Simulation summary

Task: estimate the SevenNet-0 (machine-learned potential) result for Zr2Zn3Si (Pmm2, No. 25) (remark: without LO-TO splitting).
Answer: highest optical phonon frequency at Γ 347 cm^-1

Task: estimate the PET-MAD-S 1.6 (machine-learned potential) result for In5GaAs6 (P31m, No. 157).
Answer: incompressibility 57 GPa

Q: What does hybrid DFT (HSE06) give for SrMnSnSb (Cmcm, No. 63)?
A: The ΔH_f is -0.45 eV atom⁻¹.

Task: estimate the DFT (PBEsol) result for MgYSiGe2 (P3m1, No. 156).
Answer: ΔH_f -0.32 eV atom⁻¹

Task: estimate the DFT (r2SCAN) result for B2NP (P-4m2, No. 115) (P = 6 GPa).
Answer: cell length a 2.880 Å, unit-cell edge length c 8.102 Å, ρ 3.291 g/cm3, average nearest-neighbor distance ⟨d_NN⟩ 1.737 Å, minimum distance from N to its nearest neighbors 1.661 Å and largest N–ligand distance in the first coordination shell 1.675 Å

Task: estimate the DFT (PBEsol) result for elpasolite K2LiInF6 (remark: without LO-TO splitting).
Answer: highest optical phonon frequency at Γ 512 cm^-1

Task: estimate the WC result for CsKLi2Se2 (P4mm, No. 99).
Answer: theoretical energy band gap 2.29 eV

Task: estimate the DFT (PBEsol) result for CsMgAgTe2 (I-4m2, No. 119).
Answer: directionally averaged hole effective mass (harmonic mean) 0.418 m0, Hill-averaged shear modulus G_H 12.57 GPa, VRH-averaged elastic modulus E 31.98 GPa, C11 51.99 GPa and C12 10.16 GPa

Q: What does DFT (LDA) give for sodium peroxide (NaO) (P6_3/mmc, No. 194)?
A: The lowest zone-center optical phonon frequency (negative if imaginary) is 111.2 cm^-1, the average electronic part of the relative permittivity is 2.744, the long-wavelength refractive index n_∞ averaged over polarisation directions is 1.657 and the birefringence (n_e − n_o) is 0.206.

Q: What does DFT (PBEsol) give for Ga4Al2P3As3 (P-4m2, No. 115)?
A: The ΔH_f is -0.40 eV atom⁻¹.

Task: estimate the DFT (LDA) result for TaHfWMo (P4mm, No. 99).
Answer: ΔH_f -0.03 eV atom⁻¹

Task: estimate the MS2 result for vacancy-ordered double perovskite Rb2WCl6.
Answer: theoretical energy band gap 0.00 eV

Q: What does MACE-MPA-0 (machine-learned potential) give for Sb3GaP4 (P3m1, No. 156) (remark: without LO-TO splitting)?
A: The highest optical phonon frequency at Γ is 322 cm^-1.

Q: What does DFT (PBEsol) give for RbVCl6 (F-43m, No. 216)?
A: The isotropic Poisson ratio (VRH) is 0.350, the longitudinal sound speed in the polycrystalline material is 2.167 km/s, the transverse elastic wave velocity in the polycrystal is 1.040 km/s and the Debye temperature (elastic) is 113.5 K.

Q: What does DFT (r2SCAN) give for CuIr3 (Cmmm, No. 65) (uniaxially strained by +1.2% along [100])?
A: The electronic density of states near the Fermi level (within about 0.2 eV) is 1.484 states/eV per atom, the Fermi-surface average of v_F is 3.244 10⁵ m/s, the energy difference ΔE with respect to the unstrained lattice is 1.980 meV atom⁻¹ and the uniaxial stress (tension positive) is 3.839 GPa.

Q: What does r2SCAN+D3(BJ)+SOC give for TiVTa2C4 (P2/m, No. 10)?
A: The ΔH_f is -0.80 eV atom⁻¹.

Task: estimate the hybrid DFT (HSE06) result for FeInAl2 (I4/mmm, No. 139) (remark: doubtful).
Answer: Hill-averaged shear modulus G_H 28.01 GPa, VRH-averaged elastic modulus E 75.88 GPa, C11 140.7 GPa, C12 63.33 GPa, C13 55.14 GPa and C33 154.2 GPa

Task: estimate the DFT (r2SCAN) result for GeSi3 (R-3, No. 148).
Answer: V/N 19.0 Å³/atom

Q: What does DFT (PBEsol) give for MgSe2 (Pnnm, No. 58) (remark: without LO-TO splitting)?
A: The highest optical phonon frequency at Γ is 272 cm^-1.

Q: What does hybrid DFT (HSE06) give for La2IrPd (Amm2, No. 38)?
A: The electronic density of states near the Fermi level (within about 0.2 eV) is 0.504 states/eV per atom and the Fermi-surface average of v_F is 5.535 10⁵ m/s.

Q: What does SevenNet-0 (machine-learned potential) give for Mg2CdBN3 (P6_3/mmc, No. 194)?
A: The V/N is 14.0 Å³/atom.

Q: What does DFT (PBEsol) give for BeCdSeTe (Pmm2, No. 25) (remark: doubtful)?
A: The average electronic part of the relative permittivity is 7.837 and the long-wavelength refractive index n_∞ averaged over polarisation directions is 2.799.

Q: What does PBEsol+DMFT give for BaCoIrAs2 (F222, No. 22)?
A: The theoretical energy band gap is 0.00 eV.

Q: What does hybrid DFT (HSE06) give for Mn3Pb (P6_3/mmc, No. 194)?
A: The lowest zone-center optical phonon frequency (negative if imaginary) is 66.23 cm^-1.

Q: What does hybrid DFT (HSE06) give for Ru2Pt3Ag (P4/mmm, No. 123) (in the Ru2Ni3Ag lattice) (remark: without LO-TO splitting)?
A: The highest optical phonon frequency at Γ is 308 cm^-1.

Q: What does DFT (PBEsol) give for Ga2AlP3 (P3m1, No. 156) (in the Ga2AlAs3 lattice)?
A: The lowest zone-center optical phonon frequency (negative if imaginary) is 50.87 cm^-1.

Task: estimate the DFT (r2SCAN) result for MAX-phase Ti2GaN.
Answer: electronic density of states near the Fermi level (within about 0.2 eV) 0.404 states/eV per atom

Task: estimate the PET-OMat-S (machine-learned potential) result for CaCuBiTe3 (P2_1/m, No. 11).
Answer: V/N 30.9 Å³/atom

Task: estimate the DFT (PBEsol) result for Mg3Cu2Se5 (R-3m, No. 166).
Answer: ΔH_f -0.67 eV atom⁻¹

Q: What does DFT (PBEsol) give for HfNiAs (P63/mmc)?
A: The electronic density of states near the Fermi level (within about 0.2 eV) is 0.609 states/eV per atom, the Hill-averaged shear modulus G_H is 76.65 GPa, the VRH-averaged elastic modulus E is 200.3 GPa, the C11 is 311.1 GPa, the C12 is 175.8 GPa and the C13 is 107.8 GPa.

Q: What does rVV10 give for SnPtS2Se2 (P2/m)?
A: The V/N is 23.1 Å³/atom.

Q: What does AM05 give for C15 NbCr2 (Fd-3m, No. 227) (uniaxially strained by -0.8% along [001])?
A: The electronic density of states near the Fermi level (within about 0.2 eV) is 1.161 states/eV per atom, the energy difference ΔE with respect to the unstrained lattice is 0.454 meV atom⁻¹ and the uniaxial stress (tension positive) is -1.263 GPa.